DFT results

Q: What does rev-vdW-DF2 give for the reaction CuO(dmap)* → Cu(dmap)* + O* on Cu(111) (dmap: 1-dimethylamino-2-propoxide) (remark: the saddle has no imaginary mode on a rigid slab)?
A: The Cu-O bond length in the transition state (breaking bond) is 2.65 angstrom, the total net Bader charge of the adsorbed species in the TS geometry is -1.17 e and the zero-point energy contribution to the forward activation barrier is -0.01 eV.